compound	theory	result
Zr(CH3O)(MeCp)2(CH3) adsorbed on Al-terminated D023-ZrAl3(110)	rev-vdW-DF2	d_min(O–Al), adsorbate O to surface Al 1.93 Å; maximum Zr-C bond length within the adsorbate 2.61 Å; longest carbon-carbon bond length in the adsorbate 1.50 Å; adsorbate Zr–O bond length 2.16 Å; adsorbate C–O bond length 1.44 Å
CO2 adsorbed on Al-terminated NiAl(100)	rev-vdW-DF2	d_min(O–Al), adsorbate O to surface Al 1.88 Å; d_min(C–Al), adsorbate C to surface Al 2.02 Å; adsorbate O–C bond length 1.31 Å